Computed values

otherwise clean Si(001)-(2×1) with rebonded SB step edges, reaction BH2* → BH* + H* (decomposition of an adsorbed fragment; the group's H moves to a surface Si atom that is three or more bonds from its site, and its B atom bonds to a surface Si atom that is two bonds from its site) at two neighbouring rebonded atoms at a step's foot (Si-BH2 and Si-H), lateral cell area of 4.73 nm² by r2SCAN+rVV10 (remark: a bare dimer is flat rather than buckled in some state; its electronic state is in doubt; the steps were kept buckled, though a level form with spins is lower in some methods; the surface rearranged as it relaxed) => H-Si distance at the transition state (a bond that the reaction forms) 1.70 Å, B-Si distance at the transition state (a bond that the reaction forms) 3.56 Å, B-H distance at the transition state (a bond that the reaction breaks) 1.85 Å, lower bound on the transition state's imaginary frequency 1134 cm-1